DFT results

Q: What does GGA-PBEsol give for intermetallic NiAl4 (I4/mmm)?
A: The ρ0 × λ (∥ c) is 11.27 10⁻¹⁶ Ω m².

Q: What does GGA-PBEsol give for cadmium rhodium germanide (CdRhGe3) (I4mm)?
A: The ρ0 × λ (∥ c) is 29.46 10⁻¹⁶ Ω m².

Q: What does GGA-PBEsol give for calcium copper silicide (CaCu2Si2) (I4/mmm)?
A: The ρ0 × λ (∥ c) is 9.549 10⁻¹⁶ Ω m².

Task: estimate the GGA-PBEsol result for TaMoN (P4/nmm).
Answer: ρ0 × λ (∥ c) 69.23 10⁻¹⁶ Ω m²

Q: What does GGA-PBEsol give for strontium nickel germanide (SrNi2Ge2) (I4/mmm) (constrained to the LaNi2Ge2 lattice)?
A: The ρ0 × λ (∥ c) is 11.20 10⁻¹⁶ Ω m².

Q: What does GGA-PBEsol give for Ta2Si (I4/mcm)?
A: The ρ0 × λ (∥ c) is 15.86 10⁻¹⁶ Ω m².

Task: estimate the GGA-PBEsol result for intermetallic CoCuAl3 (P3m1).
Answer: ρ0 × λ (∥ c) 24.08 10⁻¹⁶ Ω m²

Q: What does GGA-PBE give for VCr2N3 (R32)?
A: The ρ0 × λ (∥ c) is 6.026 10⁻¹⁶ Ω m².

Q: What does GGA-PBE give for intermetallic RhCuAl4 (I422)?
A: The ρ0 × λ (∥ c) is 12.32 10⁻¹⁶ Ω m².

Q: What does GGA-PBEsol give for Nb3CN (R3m) (constrained to the Zr3CN lattice)?
A: The ρ0 × λ (∥ c) is 8.339 10⁻¹⁶ Ω m².

Q: What does GGA-PBE give for intermetallic TaAl3 (I4/mmm) (constrained to the NiAl3 lattice)?
A: The ρ0 × λ (∥ c) is 52.20 10⁻¹⁶ Ω m² and the average electron speed at the Fermi level is 3.313 10⁵ m/s.

Task: estimate the GGA-PBE result for θ-Al2Cu (I4/mcm).
Answer: ρ0 × λ (∥ c) 6.686 10⁻¹⁶ Ω m²

Q: What does GGA-PBEsol give for Ni2In3 (P-3m1)?
A: The ρ0 × λ (∥ c) is 18.78 10⁻¹⁶ Ω m².

Q: What does PBE+D3(BJ) give for 1T-PtTe2 (at 4.5 GPa)?
A: The ρ0 × λ (∥ c) is 16.07 10⁻¹⁶ Ω m².

Q: What does GGA-PBE give for hafnium ruthenium titanium nitride (HfRuTiN3) (P3m1) (constrained to the HfZrTiN3 lattice)?
A: The ρ0 × λ (∥ c) is 38.99 10⁻¹⁶ Ω m².

Q: What does GGA-PBEsol give for PtNiCuAl3 (P3m1) (on the lattice of CoNiCuAl3)?
A: The ρ0 × λ (∥ c) is 17.89 10⁻¹⁶ Ω m².